First-principles data

compound	system	functional	remark	result
Si–Cl bond cleavage in SiCl3-Cl by H2O in aqueous solution	3 additional explicit water molecules, pure water, associative mechanism	r2SCAN-D4/SMD//B3LYP-D4	this method missed its lab check	Gibbs free energy of the reactant complex relative to the separated reactants at 25 °C 26.2 kJ mol⁻¹; G_rel of the 1st TS (forming Si–O bond, 25 °C, zero at separated reactants) 49.5 kJ mol⁻¹; free energy of intermediate 1 (adduct) at 25 °C with respect to the separated reactants 14.4 kJ mol⁻¹; ΔG‡(TS2, H transfer) measured from the separated reactants at 25 °C 14.2 kJ mol⁻¹; free energy of intermediate 2 (an adduct) with respect to the isolated reactants at 25 °C -3.6 kJ mol⁻¹; G_rel of the 3rd TS (Si-Cl bond-breaking step, T = 25 °C, zero at isolated reactants) -0.3 kJ mol⁻¹
wet-etch step in which aqueous HF2⁻ breaks the Ti-O bond of the TiO2 cluster model Ti(OH)2F-OTi(OH)3	3 additional explicit waters, etchant concentration 1 mol/L, via initial coordination of the entering group to the metal	ωB97M-V/SMD//B3LYP-D4	this method missed its lab check; includes the metal's uptake of water; the metal may hold too few waters; forms with a further bridge, which can be much lower, were left out	Gibbs free energy of the reactant complex relative to the separated reactants at 25 °C 10.3 kJ mol⁻¹; G_rel of the Ti–F bond-forming, H-transfer transition state TS1 (25 °C, zero at separated reactants) 15.7 kJ mol⁻¹; Gibbs free energy of the first intermediate (bond intact, new non-water ligand on the metal) relative to the separated reactants at 25 °C -38.9 kJ mol⁻¹; relative free energy of TS2 at 25 °C (Ti-F bond formation, separated reactants taken as zero) -12.9 kJ mol⁻¹; Gibbs free energy of the second intermediate (bond intact, new non-water ligand on the metal) relative to the separated reactants at 25 °C -69.7 kJ mol⁻¹; G_rel of the 3rd TS (Ti-O bond-breaking step, T = 25 °C, zero at isolated reactants) -7.4 kJ mol⁻¹
aqueous-phase silicon–nitrogen bond scission by HF with H3O⁺ participation in silicon oxynitride modeled as the Si(OSiH3)(NH2)2-NHSiH3 cluster	3 extra explicit H2O, [preassociated etchant] = 1 M, associative mechanism	LC-ωPBE-D3(BJ)/SMD//B3LYP-D4	this method missed its lab check	Gibbs free energy of the reactant complex relative to the separated reactants at 25 °C -20.0 kJ mol⁻¹; G_rel of the Si–F bond-forming, H-transfer transition state TS1 (25 °C, zero at separated reactants) -2.6 kJ mol⁻¹; free energy of intermediate 1 (adduct) at 25 °C with respect to the separated reactants -41.6 kJ mol⁻¹; free energy of intermediate 2 (an adduct) with respect to the isolated reactants at 25 °C -91.0 kJ mol⁻¹; ΔG(TS3, Si–O formation) vs. separated reactants at 25 °C -69.9 kJ mol⁻¹; Int3 adduct free energy vs. free reactants (25 °C) -93.6 kJ mol⁻¹
the aqueous oxidation of the Si-Si bond of Si(SiH3)3-SiH3 (a cluster model of silicon) by peracetic acid	3 further explicit waters, etchant at 1 mol/L, one-step oxidation	ωB97M-V/C-PCM//B3LYP-D4	this method missed its lab check	Gibbs free energy of the reactant complex relative to the separated reactants at 25 °C 33.6 kJ mol⁻¹; Gibbs energy of the transition state relative to the separated reactants (2 Si-O bonds form, Si-Si breaks, O-O breaks and 3 H transfers, 25 °C) 127.4 kJ/mol; relative Gibbs energy of the post-reaction complex (25 °C, separated reactants as zero) -437.2 kJ mol⁻¹
Si-Si scission by H2O(l) (Si model cluster: Si(SiH3)(OH)F-SiH3)	3 additional explicit water molecules, pure water, associative mechanism	ωB97M-V/C-PCM//B3LYP-D4	this method missed its lab check	Gibbs free energy of the reactant complex relative to the separated reactants at 25 °C 16.5 kJ mol⁻¹; free energy of TS1 with respect to the isolated reactants at 25 °C (Si–O formation with 2 H transfers) 68.6 kJ mol⁻¹; ΔG_IM relative to the sum of the isolated reactants (adduct intermediate, T = 25 °C) 67.6 kJ mol⁻¹; ΔG‡ of TS2 for Si–Si scission with 3 H transfers at 25 °C, measured from the separated reactants 90.5 kJ mol⁻¹; relative Gibbs energy of the post-reaction complex (25 °C, separated reactants as zero) -108.4 kJ mol⁻¹
the aqueous cleavage of the Si-N bond of Si(NH2)2F-NHSiH3 (a cluster model of silicon nitride) by HCl	3 further explicit waters, etchant at 1 mol/L, its parts already together, associative path	ωB97M-V/SMD//B3LYP-D4	this method missed its lab check	Gibbs free energy of the reactant complex relative to the separated reactants at 25 °C -19.4 kJ mol⁻¹; G_rel of the 1st TS (forming Si–O bond, 25 °C, zero at separated reactants) 0.0 kJ mol⁻¹; free energy of intermediate 1 (adduct) at 25 °C with respect to the separated reactants -32.6 kJ mol⁻¹; ΔG‡(TS2, H transfer) measured from the separated reactants at 25 °C -1.0 kJ mol⁻¹; free energy of intermediate 2 (an adduct) with respect to the isolated reactants at 25 °C -25.4 kJ mol⁻¹; Gibbs free energy of TS3 (H transfer) relative to the separated reactants at 25 °C -20.6 kJ mol⁻¹
the aqueous cleavage of the Si-Si bond of Si(BH3⁻)(SiH3)(OH)-SiH3 (a cluster model of silicon with boron) by water	3 further explicit waters, in pure water, direct path with no adduct	LC-ωPBE-D3(BJ)/SMD//B3LYP-D4	this method missed its lab check	Gibbs free energy of the reactant complex relative to the separated reactants at 25 °C 16.6 kJ mol⁻¹; TS1 Gibbs energy minus the sum of the isolated reactant Gibbs energies (Si-O formation, Si-Si scission, T = 25 °C) 126.5 kJ mol⁻¹; ΔG of the intermediate vs. separated reactants (bond broken, new group bound to the center, 25 °C) 106.4 kJ mol⁻¹; relative Gibbs energy of the post-reaction complex (25 °C, separated reactants as zero) -69.2 kJ mol⁻¹
aqueous cleavage of the Si-O bond of Si(OH)-O at a bridgehead of the cage Si(OSiH2O)3SiH (a cluster model of SiO2) by water	3 additional explicit water molecules, pure water, associative mechanism	PBE0-D3(BJ)/SMD//B3LYP-D4	this method missed its lab check	Gibbs free energy of the reactant complex relative to the separated reactants at 25 °C 13.8 kJ mol⁻¹; G_rel of the 1st TS (forming Si–O bond, 25 °C, zero at separated reactants) 55.7 kJ mol⁻¹; ΔG_IM relative to the sum of the isolated reactants (adduct intermediate, T = 25 °C) 50.2 kJ mol⁻¹; Gibbs energy change from the separated reactants to transition state 2 (Si–O bond scission accompanied by 3 hydrogen transfers) at 25 °C 89.3 kJ mol⁻¹; relative Gibbs energy of the post-reaction complex (25 °C, separated reactants as zero) 10.7 kJ mol⁻¹